SrZn2O(TeO3)2 [R32] by HSE06 → calculated bandgap 3.81 eV
Ti4Fe8Sn3Sb [Pm-3m] by r2SCAN → average volume per atom 14.3 Å³/atom
CuTe2Cl [P2_1/c] by HSE06 → calculated Eg (direct) 1.38 eV, calculated fundamental gap including spin–orbit effects 1.09 eV; vs observed: optical gap = 1.2 eV (single crystal, 298 K, spectral reflectance)
CoTiO3 [R-3] by r2SCAN+U → incompressibility 194 GPa